First-principles data

The band of the skeletal bend at C bonded to two C and Si (mixed with the C-C stretch of CH bonded to two C; antisymmetric Si-O stretch of O bonded to two Si; one mode per cell) at the reacting site after the step O-H* + SiPh(OMe)3 → O-SiPh(OMe)2* + MeOH on (101) surface of α-cristobalite SiO2 with 4.9 Q³ silanols/nm² (simulation cell of 1.6 nm²) was studied in r2SCAN+rVV10 (remark: not checked against measurements; the product may have lower forms), where its infrared intensity (per cell, field normal to the surface) equals 25 km/mol.
The band of the umbrella of CH3 bonded to Si (one mode per cell) at the reacting site before the step Cl* + SiMe3* → SiMe3Cl (earlier: SiMe3Cl dissociates at its bond to Cl) on bare Ru(0001) (1.0 nm² cell) was studied in rev-vdW-DF2 (remark: not checked against measurements), where its infrared intensity (per cell, field normal to the surface) equals 1.1 km/mol.
The band of the O-H stretch of weakly hydrogen-bonded OH bonded to Hf (the lower in wavenumber of 2 such; one mode per cell) at the reacting site after the step O-H* + HfI4 → O-HfI3* + HI on hydroxylated monoclinic HfO2(-111), with 2.3 terminal OH and 2.3 bridging OH per nm² (1.3 nm² cell) was studied in r2SCAN+rVV10 (remark: not checked against measurements; the product may have lower forms), where its infrared intensity (per cell, field normal to the surface) equals 28 km/mol.
Within PBEsol, the band of the rock of CH3 bonded to Si (mixed with the antisymmetric Si-C stretch of CH3 bonded to Si; the 2nd highest in wavenumber of 3 such; 2 modes per cell) at the reacting site after the step Si-H* + SiMe3(NMe2) → Si-SiMe3* + HNMe2 on H-terminated Si(100)-(2×1) (one H per dimer atom) (simulation cell of 1.2 nm²) (remark: not checked against measurements; the product may have lower forms; rough, from few k-points) is found to have an infrared intensity (per cell, summed over both in-plane directions) of 16 km/mol.
Within rev-vdW-DF2, the band of the rock of CH3 bonded to Si (the 2nd highest in wavenumber of 3 such; 2 modes per cell) at the reacting site after the step O-H* + SiMe3(NMe2) → O-SiMe3* + HNMe2 on hydroxylated MgO(111), with 13.1 bridging OH per nm² (simulation cell of 0.9 nm²) (remark: not checked against measurements; the product may have lower forms) is found to have an infrared intensity (per cell, field normal to the surface) of 0.0 km/mol.
Within PBEsol, the band of the antisymmetric Si-C stretch of CH3 bonded to Si (mixed with the rock of CH3 bonded to Si; one mode per cell) at the reacting site after the step SiMe3(NMe2) → SiMe3* + NMe2* on pristine α-Al2O3(0001) (simulation cell of 1.4 nm²) (remark: not checked against measurements; the product may have lower forms) is found to have an infrared intensity (per cell, field normal to the surface) of 18 km/mol.
Within r2SCAN+rVV10, the band of the rock of NH2 bonded to Si (2 modes per cell) at the reacting site before the step N-H* + SiMe2(NMe2)2 → N-SiMe2(NMe2)* + HNMe2 on (0001)-oriented β-Si3N4 with 6.0 NH2 and 6.0 NH surface species per nm² (simulation cell of 1.5 nm²) (remark: not checked against measurements; less sure, as it couples to atoms that were held) is found to have an infrared intensity (per cell, field normal to the surface) of 5.7 km/mol.
Within r2SCAN+rVV10, the band of the symmetric Hf-Cl stretch of Cl bonded to Hf (one mode per cell) at the reacting site after the step HfCl4 → HfCl3* + Cl* on bare (111)-oriented Al (simulation cell of 1.1 nm²) (remark: not checked against measurements; the product may have lower forms) is found to have an infrared intensity (per cell, field normal to the surface) of 15 km/mol.